Task: estimate the DFT-r2SCAN result for an H atom (neighbours Ga at 1.64 Å (which has 4 O), Zn at 1.78 Å (3 O); nearest O at 2.79 and 2.82 Å) at an O vacancy holding two H (charge +1; as one H on metal and a hydroxyl; the missing O was bonded to 1 In, 1 Ga and 1 Zn; nearest metals Ga at 1.7 Å, Zn at 2.0 Å, Zn at 2.9 Å, In at 3.0 Å and In at 3.6 Å) in InGaZnO4 in a low-density amorphous state at 5.24 g/cm³ (remark: a learned potential made the glass).
Answer: net s spin on the atom (in its PAW sphere) 0.002 electrons